DFT results

HfO<sub>2</sub> in Pca2<sub>1</sub>, no. 29, (N<sub>O</sub> + F<sub>O</sub>) complex, charge -1, spin 1/2, on the O site with 3 Hf at a mean 2.10 Å and the O site with 4 Hf at a mean 2.18 Å, about C1 symmetry; r²SCAN on HSE06 geometries (remark: this charge is never the stable one; the electron may be partly the host's own); net unpaired spin on all fluorine atoms combined: 0.01 electrons; net unpaired spin on all hafnium atoms combined: 0.65 electrons; net unpaired spin on all nitrogen atoms combined: 0.00 electrons; net unpaired spin on all oxygen atoms combined: 0.35 electrons